Computed values

| crystal | space group | case | theory | remark | result |
|---|---|---|---|---|---|
| substitutional nitrogen at the O site in the 180° polarization domain wall lying on (010) in Pca2_1 Hf0.5Zr0.5O2 | - | with the tetragonal pattern kept and the polar layers in register, cations ordered in planes that alternate along c, at +1% biaxial strain across the polar axis, charge -1, defect at (0.25, 0.75, 0.25) of the non-polar parent's cell, 3-fold O site, one defect per 53 Å² of wall | LDA on r²SCAN+rVV10 geometries | not checked against measurements; uncorrected for its images' field, which can attract the wall | absolute energy difference between the two domains 0.016 eV |
| the reaction AlHI2* → AlHI* + I* on Al/Rh-terminated RhAl(110) | - | - | rev-vdW-DF2 | this method missed its lab check | apparent activation energy relative to the gas-phase reactant -2.99 eV |
| initially bare cubic TaN(100), after replacing 1.3 N per nm² by O | - | removal of one surface atom as TaO(g), 0.77 nm² cell | rev-vdW-DF2//r²SCAN+rVV10 | not checked against measurements; a rebuilt layer, which a real surface needn't reach; an upper bound; r2SCAN+rVV10's magnetism here may be an artefact; the starting surface has a lower form | removal energy of the most easily removed site found, with surface species providing any ligands 7.25 eV |
| tungstenite (S2W) | P63/mmc | beryllium substitutional on tungsten, with the pure elements as reservoirs | rev-vdW-DF2 with HSE06 band edges | a lower state may be missing; not checked against measurements | formation energy (EF = Eg/2) 3.96 eV; ground-state defect charge for EF − EV = Eg/2 -1 e |
| free pair of neutral zirconium and iodine atoms | - | lowest electronic state found, spin-unrestricted | scalar-relativistic CCSD(T) | less sure, as one determinant describes the pair poorly; unlike r2SCAN's | twice the total spin projection (2S_z) at 2.4 Å 1 |
| one V atom on free-standing monolayer 1T-HfS2 with two S vacancies, one in each face and as close as they can be | - | - | rev-vdW-DF2 on r²SCAN+rVV10 geometries | the same calculation in r2SCAN+rVV10 missed its lab check | depth of the deepest binding site below the free-atom energy (positive if bound) 4.03 eV; energy of the transition state for crossing the sheet, with the free atom as zero -2.54 eV; energy at the most stable site relative to an adatom on the pristine sheet -0.17 eV; energy of the penetration transition state referenced to the adatom on the pristine sheet 1.33 eV |
| an isolated pair of neutral He and Nb atoms | - | lowest electronic state found, relative to the separate atoms | scalar-relativistic CCSD(T) | not checked against measurements | interatomic potential at 0.7 Å 74.00 eV; interatomic potential at 0.8 Å 46.79 eV; interatomic potential at 0.9 Å 30.39 eV; interatomic potential at 1 Å 19.79 eV; interatomic potential at 1.1 Å 12.77 eV; interatomic potential at 1.2 Å 8.170 eV |
| gaseous AlF2Cl⁻ | - | doublet, anion of: chlorodifluoroaluminium | ωB97X-D3(BJ) | - | q_Hirshfeld(Al) 0.16 e; Hirshfeld (stockholder) charge of each F atom -0.38 e; q_Hirshfeld(Cl) -0.39 e; integrated spin density on the Al atom (Hirshfeld partitioning) 0.82; spin population (Hirshfeld) of each fluorine atom 0.05; integrated spin density on the Cl atom (Hirshfeld partitioning) 0.08 |
| gaseous Y(SiH3)3 | - | name: tris(silyl)yttrium | binary-encounter-Bethe (BEB) theory on Hartree-Fock orbitals with an ωB97M-V threshold | not checked against measurements; Hartree-Fock's electronic state may differ from DFT's | total electron-impact ionization cross section Q_ion(70 eV) 19.1 Å²; total electron-impact ionization cross section Q_ion(100 eV) 17.5 Å²; total electron-impact ionization cross section Q_ion(200 eV) 12.8 Å²; total electron-impact ionization cross section Q_ion(500 eV) 7.03 Å²; total electron-impact ionization cross section Q_ion(1000 eV) 4.15 Å² |
| aqueous Sc-O scission with H3PO4 as the etching species (Sc(OH)F(H2O)-OSc(OH)2(H2O) cluster for Sc2O3) | - | 3 further explicit waters, etchant at 1 mol/L, a path on which the metal first binds the new group | ωB97M-V/SMD//B3LYP-D4 | this method missed its lab check; rough, as its top isn't a saddle; the metal has fewer neighbors than in many solids, so may react far more easily than its film; the metal may hold too few waters; ωB97M-V's barriers on metals are below measured ones; forms with a further bridge, which can be much lower, were left out | Gibbs free energy barrier at 25 °C (largest rise from the reactants or any preceding minimum) 34.9 kJ/mol; log₁₀(k_TST/s⁻¹) per bond (25 °C, [etchant] = 1 M) 6.7 |
| wurtzite AlN with Ca on 12.5% of the cation sites and Sn on 12.5% of the cation sites | - | stress-free, one quasi-random Al36Ca6Sn6N48 cell | GGA-PBEsol | the same calculation in r2SCAN+rVV10 missed its lab check | k_t² 8.4 % |
| MeNH2 adsorbed on Si(100)-(2×1), with one H on each dimer atom | - | coverage 0.85 per nm², intact | rev-vdW-DF2//r²SCAN+rVV10 | not checked against measurements | adsorption energy (negative if bound) -0.27 eV |
| gas-phase abstraction Ru(C2H5)Cp(CO)2 + NH2 → Ru(CH3CH)Cp(CO)2 + NH3 | - | - | PBE0-D3(BJ)//ωB97X-D3(BJ) | the same calculation in ωB97M-V missed its lab check on transition metals' reaction enthalpies | enthalpy of reaction at 298 K -46.6 kJ/mol |
| COOH(ads) → CO(ads) + OH(ads) on Mo(111) | - | - | rev-vdW-DF2 | not checked against measurements | energy change of the surface reaction, each species adsorbed on its own -1.03 eV |
| titanium nitride TiN | Fm-3m | substrate-free layer, 0.21 nm thick, parallel to the (100) plane, 1 atomic layer | RPBE on rescaled r²SCAN geometries | this method missed its lab check on elements' work functions | work function Φ 3.73 eV |
| indium arsenide InAs | F-43m | substitutional Zn solute on the In site at a coherent (111) twin boundary, a rotation twin, charge -1 | r2SCAN meta-GGA | not checked against measurements | dopant segregation energy at the site closest to the fault plane, taken from the side of the polar fault with the lower dopant energy, negative values meaning segregation is favored 0.021 eV; minimum segregation energy over sites near the planar fault, for the side of the polar fault on which the defect has the lower energy, negative if bound to the fault 0.000 eV |
| the gas-phase dissociative electron attachment e⁻ + ZnMe(NCO) → Zn(NCO) + CH3⁻ | - | - | r²SCAN-D4//ωB97X-D3(BJ) | not checked against measurements | thermochemical threshold at 0 K 3.25 eV |
| HCl adsorbed on bare Ag(111) | - | coverage 0.87 per nm², intact | rev-vdW-DF2 | the same calculation in r2SCAN+rVV10 missed its lab check | adsorption energy (negative if bound) -0.18 eV |
| normal Hf-O bond near the interface of a-HfO2 on a-In2O3 | - | 2.0 Å into the amorphous HfO2 from interface 1, total charge 0, reaction: Hf-O + H2 → Hf-H + H-O | RPBE | one path at one site in one model; an end point may not be fully relaxed; the path dips below its end; the products have a lower arrangement; not checked against measurements | EFS − E(site⁰) − E(H2, gas) 2.00 eV |
| formation of the RuO2(OH)⁺/OH⁻ ion pair in electron collisions with free RuO2(OH)2 molecules | - | - | PBE0-D3(BJ)//ωB97X-D3(BJ) | not checked against measurements | thermochemical threshold at 0 K 11.27 eV |
| surface reaction SiCH2CHCH2* → CH2CHCH2* + Si* on the Si-terminated NiSi2(111) surface | - | - | rev-vdW-DF2 | this method missed its lab check | forward barrier Ea,fwd, referenced to the adsorbed reactant 0.80 eV |
| adsorbed NH on the Si-terminated (011) facet of IrSi (axes chosen so that b < a < c) | - | - | rev-vdW-DF2 | - | minimum bond length from adsorbed-species nitrogen to surface silicon 1.73 angstrom; minimum bond length from adsorbed-species nitrogen to surface iridium 2.12 angstrom; N–H bond length in the adsorbate 1.03 angstrom |
| HBr + bare wurtzite ZnO(10-10) system | - | coverage 0.75 per nm², intact | r²SCAN+rVV10 | at best metastable, as a reacted form is lower in r2SCAN+rVV10 | min. d(Br–Zn), adsorbate Br to surface Zn 2.64 angstrom; largest change in Br-H bond length on adsorption 0.014 angstrom |
| the aqueous cleavage of the Si-N bond of Si(NH2)3-NHSi(OH)3 (a cluster model of silicon nitride) by water (helped by H3PO4) | - | 3 further explicit waters, etchant at 1 mol/L, associative path | ωB97M-V/SMD//B3LYP-D4 | this method missed its lab check | Eel(reactant complex) − Eel(separated reactants) -86.1 kJ/mol; electronic energy of TS1 (Si–O bond formation) relative to the isolated reactants -74.7 kJ/mol; Eel(INT1, adduct) − Eel(separated reactants) -122.3 kJ/mol; electronic energy of TS2 (2 H transfers) relative to the separated reactants -106.5 kJ/mol; electronic energy of the addition intermediate Int2 relative to the separated-reactant asymptote -172.8 kJ/mol; relative electronic energy of TS3 (transfer of 2 H, separated reactants = 0) -95.7 kJ/mol |